Calculated properties

[RPBE on rescaled r²SCAN geometries] Ir (Fm-3m), I trapped at a vacancy, I next to 12 Ir (remark: not checked against measurements; the small cell strains the interstitial, raising its energy): interstitial I–vacancy binding energy without zero-point correction (positive = attractive) = 8.94 eV, trapping energy of interstitial iodine at the vacancy (positive if trapping is favourable, including r2SCAN zero-point energy) = 8.98 eV